We ran HSE06 on r2SCAN geometries on an In atom (neighbours O at 2.10, 2.12, 2.18, 2.24, 2.26 and 2.44 Å; nearest metal Ga at 3.06 Å; 4.8 Å from the defect) at an O vacancy with one H 3.2 Å away (charge 0; as H on metal; the missing O was bonded to 1 In and 2 Ga; the metals nearest to the vacant site are In at 1.6 Å, Ga at 2.0 Å, Ga at 2.7 Å, Ga at 3.5 Å and In at 3.7 Å) in amorphous ternary oxide containing indium and gallium in a mole ratio of 1 to 1 (remark: a learned potential made the glass; this form is never the stable one in HSE06) and found that its s-orbital spin population in the atom's PAW sphere is 0.002 electrons, its spin-up minus spin-down p occupancy of the atom's PAW sphere is 0.001 electrons and its d-orbital spin population in the atom's PAW sphere is 0.001 electrons.

When a neutral N atom on Si's site in clean Si(001)-(2×1) under −3.0% biaxial strain (2.22 nm² surface cell) is calculated with rev-vdW-DF2//r2SCAN+rVV10 (remark: r2SCAN+rVV10 missed its lab check; includes a rearrangement of the surface), the segregation energy from the ninth to the top atomic layer, negative if favourable is -1.94 eV, the ΔE<sub>seg</sub> (L9 → L3, trough site between dimer rows), <0 favourable is 0.04 eV, the ΔE(9→3) under a dimer row, negative when favorable is -1.31 eV, the layer-9-to-layer-4 segregation energy, inter-row position, negative values favour segregation is -0.03 eV, the segregation energy from the ninth to the fourth atomic layer (under a dimer row), negative if favourable is -1.16 eV and the E(layer 6) − E(layer 9) is -0.17 eV.

When a C–Be defect pair (C<sub>B</sub>–Be<sub>B</sub>) in h-BN (at the measured lattice, charge -1, spin 1/2, about Cs symmetry, nucleus: N with 1 C at 1.36 Å, 1 B at 1.41 Å and 1 Be at 1.56 Å, 1.36 Å from the atom with the most spin) is calculated with r2SCAN on HSE06 geometries, the ¹⁴N NQCC is -2.79 MHz and the Voronoi spin population of the atom is 0.026 electrons.

We ran r2SCAN+rVV10//rev-vdW-DF2 on the reaction NH2N* → NH2* + N* on Pt(111) (remark: not checked against measurements) and found that its reaction energy E<sub>rxn</sub>, non-interacting separate adsorbates is -0.73 eV.

We ran HSE06 ΔSCF on r2SCAN geometries on an In atom (with a share of the trapped electrons; neighbours O at 2.11, 2.15, 2.17 and 2.32 Å; nearest metal Ga at 2.62 Å; 2.23 Å from the defect) at an O vacancy (charge 0; the missing O was bonded to 2 In and 2 Ga; nearest metals Ga at 1.0 Å, Ga at 2.2 Å, In at 2.2 Å, In at 2.8 Å and Ga at 3.2 Å) in amorphous In-Ga oxide (In:Ga = 1:5) (remark: not checked against measurements; a learned potential made the glass) and found that its In 3d BE shift vs. mean In BE of the defect-free film is -0.65 eV.

We ran PBEsol on HSE06 geometries on Be on Al's site next to a vacancy of N in wurtzite AlN in P63mc (charge -1, spin 1/2, about Cs symmetry, nucleus: Al with 3 N at 1.92 to 1.96 Å, 2.98 Å from the atom with the most spin, mean of 2 alike) (remark: the isotropic part lacks core polarization) and found that its isotropic ²⁷Al HFCC is 89.9 MHz and its ²⁷Al anisotropic hyperfine constant b (A∥ = a + 2b) is 12.3 MHz.

We ran PBEsol on HSE06 geometries on an O–Mg defect pair (O<sub>C</sub>–Mg<sub>C</sub>) in cubic diamond (C) (charge +2, spin 1, about C3v symmetry, nucleus: Mg with 1 O at 1.77 Å and 11 C at 1.87 to 2.57 Å, part of the defect, 1.87 Å from the atom with the most spin) and found that its ²⁵Mg quadrupolar coupling constant C<sub>Q</sub> is -2.81 MHz and its Voronoi spin population of the atom is 0.122 electrons.

When Al on Zr's site next to Si on Zr's site in monoclinic ZrO2 in P21/c (charge 0, spin 1/2, about C1 symmetry, nucleus: Zr with 7 O at 2.04 to 2.36 Å, 2.16 Å from the atom with the most spin) is calculated with r2SCAN on HSE06 geometries (remark: a lower, rearranged state exists; the isotropic part is numerically unsure by about 3 MHz; the isotropic part lacks core polarization; in a test radical the isotropic part was over 25% off the all-electron value), the ⁹¹Zr Fermi contact term A<sub>iso</sub> is 8.17 MHz.